DFT results

Compound, Space group, Case, Method, Remark, Result
V2RbO5, Pmmn, -, DFT (r2SCAN), doubtful, electron band mass 6.45 m₀
TiTaSi2, Cmmm, at the lattice parameters of ZrTiSi2, DFT (PBEsol), doubtful, mean Fermi velocity ⟨v_F⟩ 4.106 10⁵ m/s